Simulation summary

crystal; symmetry; case; functional; remark; result
GaAl2PAs2; Immm; -; PET-OMAD-S (machine-learned potential); -; bulk modulus 93 GPa
In4Bi; C2/m; (001) surface, 5.5 Å film; DFT-LDA; doubtful; work function φ 4.0 eV
Sc12ZnIn3; P4/mmm; Sn substituting for In (site 2 of 2), 1 in 6; r2SCAN+rVV10; -; energy of substitution -0.5 eV
Te2As2S; No. 166; 2D slab, layer number N = 1; DFT-LDA; -; electron affinity (EA) 4.0 eV
ZrCo3Ni3Ge6; No. 157; neutral Ni vacancy (V_Ni), 39-atom supercell, referenced to the pure elements; r2SCAN+rVV10; -; defect formation enthalpy ΔH_f 0.9 eV
chalcopyrite CdGeAs2; I-42d; Ga substituting for Cd, 1 in 8; r2SCAN meta-GGA; -; energy of substitution 0.4 eV
PdRu6; No. 12; -; r2SCAN meta-GGA; -; average volume per atom 14 Å³ per atom
Sc6ZnIn; No. 123; substitutional Cd on the Zn site (Cd_Zn), substitution level 1/4; HSE06 hybrid DFT; -; near-Fermi-level density of states (DOS, window half-width ≈ 0.4 eV) 1.103 states/eV per atom
TiTaRu2; No. 65; substitutional vanadium on the Ti site (site 2 of 2), substitution level 1/6; r2SCAN meta-GGA; -; near-Fermi-level density of states (DOS, window half-width ≈ 0.4 eV) 0.829 states/eV per atom
ordered Ba0.5Ca1.5Ge; No. 26; (110)-oriented surface, 8.6 Å thick layer; HSE06 hybrid DFT; -; electron affinity (EA) 2.1 eV
Mn5FeGe3; No. 193; neutral Ge vacancy (V_Ge), 36-atom supercell, referenced to the pure elements; SCAN+rVV10; doubtful: it includes the strain energy of another functional's geometry; defect formation enthalpy ΔH_f 1.2 eV
Ti3Ni; No. 223; substitutional Hf on the Ti site (Hf_Ti), substitution level 1/24; DFT (PBEsol); -; near-Fermi-level density of states (DOS, window half-width ≈ 0.4 eV) 1.292 states/eV per atom
Sr8Ta4PN11; C2; -; LAK; -; "calculated largest E_g near the Fermi energy 2.609 eV; calculated occupied-unoccupied gap 2.609 eV"
PbCdSn2S4; No. 6; neutral S vacancy (V_S) (next to 4 Pb and 2 Sn), 32-atom host supercell; PBEsol0; doubtful; calculated largest E_g near the Fermi energy 0.712 eV
Pt4NiPd3Au4Ga4; I4mm; -; HSE06 hybrid DFT; -; ΔE_f -0.5 eV atom⁻¹
IrSnSe; P21/c; (010) surface, 9.5 Å film; mTASK; -; ionization potential 4.3 eV
IrRuRh3Pt2; No. 8; -; PET-OMAD-S (machine-learned potential); -; bulk modulus 309 GPa
SbAsTe3; No. 62; substitutional Cl on the Te site (Cl_Te) (next to 1 As and 2 Sb), substitution level 1/24; rVV10; doubtful; energy of substitution -0.8 eV
KScSe2; R3m; (11-20) surface, 9.8 Å film; r2SCAN+SOC; doubtful: it includes the strain energy of another functional's geometry; surface energy σ 0.5 J/m²
Sc3Pt2Sn3; No. 189; -; HSE06 hybrid DFT; doubtful: it includes the strain energy of another functional's geometry; ΔE_f -1.0 eV atom⁻¹
platinum ditelluride; No. 186; 2D slab, layer count 2; r2SCAN+rVV10; -; near-Fermi-level density of states (DOS, window half-width ≈ 0.2 eV) 0.287 states/eV per atom
MnRhCoSi; No. 216; (110)-oriented surface, 6.1 Å thick layer; PBEsol+DMFT; -; "long-time d-shell moment in the paramagnet (maximum over sites) 3.884 Bohr magnetons; highest instantaneous on-site magnetic moment of the d electrons 3.986 Bohr magnetons"
LaAu2GaSn; P4/nmm; (100) surface, 9.1 Å film; MS1; -; near-Fermi-level density of states (DOS, window half-width ≈ 0.2 eV) 0.578 states/eV per atom
ordered Hg0.5Zn0.5S; No. 31; (010)-oriented surface, 8.0 Å thick layer; MS1; -; ionization potential 5.8 eV
AgCu5; No. 65; (100)-oriented surface, 10.9 Å thick layer; DFT (PBEsol); -; surface energy σ 1.6 J/m²
MgCd4O5; I-4; (100) surface, 11.8 Å film; DFT (PBEsol); -; surface energy σ 1.5 J/m²
Sr2NiO3Cl; No. 129; (100)-oriented surface, 3.8 Å thick layer; PBEsol+DMFT; -; "long-time d-shell moment in the paramagnet (maximum over sites) 1.052 Bohr magnetons; highest instantaneous on-site magnetic moment of the d electrons 1.494 Bohr magnetons; quasi-particle mass in units of the bare band mass 2.984"
MoPt3; No. 123; substitutional Re on the Mo site (Re_Mo), substitution level 1/9; vdW-DF-C09; -; near-Fermi-level density of states (DOS, window half-width ≈ 0.4 eV) 0.816 states/eV per atom
K3Ta2PbO9; No. 164; neutral Pb antisite on the Ta site (Pb_Ta), 30-atom supercell, referenced to the pure elements; DFT-LDA; doubtful: it includes the strain energy of another functional's geometry; defect formation enthalpy ΔH_f 10.7 eV
Ta10IrPd; No. 2; -; DFT (PBEsol); -; ΔE_f -0.2 eV atom⁻¹
Y5Co2Pt; No. 69; -; DFT (PBEsol); -; "a-axis length 10.02 Å; b-axis length 10.02 Å; c 14.05 Å"
Ca2PtAu; No. 38; (010)-oriented surface, 3.9 Å thick layer; DFT (PBEsol); -; surface energy σ 0.9 J/m²